At the HSE06+D3(BJ) level, a two-dimensional structure of Re2S3Se (No. 2) (1L) shows an electron affinity of 4.31 eV.
According to BLYP, the La2AuGe(110) surface (No. 123) (7.7 Å slab) has an electron work function of 2.60 eV.
According to DFT-LDA, Hf3ZrCo4Ni4Zn4 (No. 215) has a density of electronic states g(E) within roughly 0.4 eV on either side of the Fermi level of 0.717 states/eV per atom.
According to PBEsol+D3(BJ), Ge2CSn3Si2 (No. 8) (remark: doubtful: it includes the strain energy of another functional's geometry) has a formation energy from the elements of 0.27 eV/atom.
At the r²SCAN level, a neutral Ba monovacancy (V_Ba) in Ba3ZnO4 (No. 167) (relative to the pure elements, supercell of 32 atoms) shows a ΔEf of 7.17 eV.
At the r²SCAN level, a neutral Mg monovacancy (V_Mg) (next to 4 S) in Mg2Zn2S3Se (No. 6) (periodic cell with 32 atoms) shows a calculated maximum gap around the Fermi energy of 2.917 eV and a calculated electronic gap between occupied and empty levels of 0.000 eV.
At the r²SCAN level, the MgCoAs(010) surface (No. 62) (3.9 Å slab) shows a density of electronic states g(E) within roughly 0.2 eV on either side of the Fermi level of 0.670 states/eV per atom.
At the r²SCAN level, Li4Al3GaSe8 (No. 119) shows an electron band mass of 0.24 mₑ.
According to GGA-PBEsol, the (11-20) surface of FrZnAs (P-6m2) (10.6 Å film) has a calculated Eg (direct) of 0.914 eV.
At the mBEEF level, the NiAlS2(110) surface (No. 122) (5.5 Å slab) shows a max. atomic spin moment ms of 0.940 μB.
At the r²SCAN level, a neutral interstitial O atom (O_i) in Hf4Zr4CN7 (No. 8) (periodic cell with 48 atoms) shows a density of electronic states g(E) within roughly 0.4 eV on either side of the Fermi level of 0.269 states/eV per atom.
According to HSE, Cd replacing In (Cd_In) in LaScIn (No. 129) (substitution level 1/8) has a ΔE_sub of 0.73 eV.
According to GGA-PBEsol, the La2FeSnO6(11-20) surface (No. 148) (11.6 Å slab) (remark: not the ground state) has an IP of 4.63 eV.
According to GGA-PBEsol, the GaAlPSb(010) surface (No. 8) (6.1 Å slab) has a surface formation energy of 0.62 J m⁻².
At the optB88-vdW level, a neutral Hf monovacancy (V_Hf) in Ti5Hf2C2N5 (No. 12) (relative to the pure elements, supercell of 42 atoms) (remark: doubtful: it includes the strain energy of another functional's geometry) shows a ΔEf of 4.39 eV.
At the revTPSS level, Ca4GeTe3Se2 (No. 1) (remark: doubtful: it includes the strain energy of another functional's geometry) shows a formation energy from the elements of -1.52 eV/atom.